Calculated properties

- InGaSSe (P3m1), biaxially strained by -2.4% in the (0001) plane: PBE+D3(BJ) elastic strain energy 9.388 meV atom⁻¹, mean in-plane normal stress in the tension-positive convention -2.560 GPa